Within hybrid DFT (HSE06), Sb on Si's site next to interstitial N in diamond cubic Si (Fd-3m) (charge +1, spin 1/2, about Cs symmetry, nucleus: Si with 1 N at 1.73 Å and 2 Si at 2.29 Å, with the most spin) (remark: sensitive to the k-mesh; the isotropic part lacks core polarization) is found to have a ²⁹Si principal hyperfine coupling constant (smallest in magnitude) of -99.1 MHz, a middle principal silicon-29 HFC value by magnitude of -99.9 MHz and a ²⁹Si HF tensor principal value A$_{ii}$ (largest in magnitude) of -247 MHz.
Within hybrid DFT (HSE06), yttrium at the silicon position in 4H-silicon carbide (P6$_{3}$mc, #186) (4H polytype, charge 0, spin 1/2, on the quasi-cubic site of Si, about Cs symmetry, nucleus: Si with 4 C at 1.87 to 1.89 Å, 4.46 Å from the atom with the most spin, mean of 2 alike) (remark: rough, as it's sensitive to the k-mesh; the isotropic part lacks core polarization) is found to have a ²⁹Si principal hyperfine coupling constant (smallest in magnitude) of 0.48 MHz, a middle principal silicon-29 HFC value by magnitude of 0.64 MHz and a ²⁹Si HF tensor principal value A$_{ii}$ (largest in magnitude) of -7.62 MHz.
Within hybrid DFT (HSE06), a complex of oxygen at an interstitial site and hydrogen at an interstitial site in beta-silicon nitride (P6$_{3}$/m, #176) (charge 0, spin 1/2, about C1 symmetry, nucleus: Si with 4 N at 1.72 to 1.74 Å, 3.04 Å from the atom with the most spin) (remark: this charge is never the stable one; the isotropic part lacks core polarization) is found to have a ²⁹Si principal hyperfine coupling constant (smallest in magnitude) of 1.40 MHz, a middle principal silicon-29 HFC value by magnitude of 2.62 MHz and a ²⁹Si HF tensor principal value A$_{ii}$ (largest in magnitude) of 2.64 MHz.